DFT results

Within harmonic transition-state theory on r2SCAN+rVV10//rev-vdW-DF2, the decomposition of surface-bound HCOOH to surface-bound CHOH and O on Mo(110) already carrying 6.2 O adatoms per nm² (in-plane cell area 1.12 nm²) (remark: the same calculation in rev-vdW-DF2 missed its lab check on clean surfaces' barriers; the barrier may be too high, as the path starts above the reactants' lowest state) is found to have a log10 of the reverse reaction rate per site in s⁻¹ at unit coverages and 300 °C of -1.0. the surface step SiH3OC(CH3)(CHC(CH3)(O))* → SiH2OC(CH3)(CHC(CH3)(O))* + H* on the Rh(211) surface was studied in harmonic transition-state theory on optB88-vdW//rev-vdW-DF2 (remark: the same calculation in rev-vdW-DF2 missed its lab check on barriers; it probably has a faster way to split; the saddle is mainly another motion than the bond's breaking), where its log10 of the reverse reaction rate per site in s⁻¹ at unit coverages and 300 °C equals -3.0 and its log10 of the probability of reaction per surface impingement from the gas at 300 °C equals 0.0. Within harmonic transition-state theory on optB88-vdW//rev-vdW-DF2, the surface reaction AlFI2_ads → AlI2_ads + F_ads on NiAl(110), Al/Ni termination (remark: the same calculation in rev-vdW-DF2 missed its lab check on barriers) is found to have a log10 of the reverse reaction rate per site in s⁻¹ at unit coverages and 300 °C of 12.0 and a log10 of the probability of reaction per surface impingement from the gas at 300 °C of 0.0. Within harmonic transition-state theory on r2SCAN+rVV10//rev-vdW-DF2, RhF6* + AlCl3* → RhF5* + AlCl3F* on RhAl(110) (Al/Rh termination) (remark: the same calculation in rev-vdW-DF2 missed its lab check on barriers; only an estimate, as no saddle converged) is found to have a log10 of the reverse reaction rate per site in s⁻¹ at unit coverages and 300 °C of -23.6. Within harmonic transition-state theory on rev-vdW-DF2, the Langmuir–Hinshelwood step CoCl2(a) + Al(a) → AlCl(a) + CoCl(a) on the Al/Co-terminated (110) face of CoAl (remark: this method missed its lab check on barriers; the program warned about an electronic state; the saddle is only one stage's, and another may be higher; DFT didn't follow the whole path) is found to have a log10 of the reverse reaction rate per site in s⁻¹ at unit coverages and 300 °C of 2.2. Within harmonic transition-state theory on RPBE//rev-vdW-DF2, AlH(CH3)2I(a) → AlH(CH3)2(a) + I(a) on the Al-terminated (110) face of Al3Ti (remark: the path may not begin at the reactant's pose) is found to have a log10 of the reverse reaction rate per site in s⁻¹ at unit coverages and 300 °C of 9.6. Within harmonic transition-state theory on rev-vdW-DF2, the reaction CH3CCHC(CH2)O* → CH3CCHCCH2* + O* on Sc/Si-terminated ScSi(010) (axes c < a < b) (remark: this method missed its lab check on barriers; the program warned about an electronic state) is found to have a log10 of the reverse reaction rate per site in s⁻¹ at unit coverages and 300 °C of 0.3. Within harmonic transition-state theory on optB88-vdW//rev-vdW-DF2, the reaction SiI2* → SiI* + I* on Si-terminated TiSi(210) (axes b < c < a) (remark: the same calculation in rev-vdW-DF2 missed its lab check on barriers) is found to have a log10 of the reverse reaction rate per site in s⁻¹ at unit coverages and 300 °C of 13.0 and a log10 of the probability of reaction per surface impingement from the gas at 300 °C of 0.0. *CH3C(CH3)C(CH3)CH3 → *CH3C(CH2)C(CH3)CH3 + *H over Ru(10-11) was studied in harmonic transition-state theory on RPBE//rev-vdW-DF2, where its log10 of the reverse reaction rate per site in s⁻¹ at unit coverages and 300 °C equals 3.4 and its log10 of the probability of reaction per surface impingement from the gas at 300 °C equals -12.0. splitting of chemisorbed Co(PF3) into a cobalt adatom and adsorbed PF3 on Co(0001) was studied in harmonic transition-state theory on rev-vdW-DF2 (remark: this method missed its lab check on barriers; no saddle, as the path falls straight to the products), where its log10 of the reverse reaction rate per site in s⁻¹ at unit coverages and 300 °C equals 11.8. the reaction MoCl2* → MoCl* + Cl* on Si-terminated hexagonal MoSi2(10-11) was studied in harmonic transition-state theory on r2SCAN+rVV10//rev-vdW-DF2 (remark: the same calculation in rev-vdW-DF2 missed its lab check on barriers; the barrier may be too low, as DFT didn't follow the whole path; the barrier may be far too high, as the path may not begin at the reactant's lowest pose; the path may not begin at the reactant's pose), where its log10 of the reverse reaction rate per site in s⁻¹ at unit coverages and 300 °C equals 4.6. Within harmonic transition-state theory on rev-vdW-DF2, SiHF2(a) → SiHF(a) + F(a) on the Si-terminated (10-12) face of NbSi2 (remark: this method missed its lab check on barriers; the surface itself rearranges) is found to have a log10 of the reverse reaction rate per site in s⁻¹ at unit coverages and 300 °C of 8.9.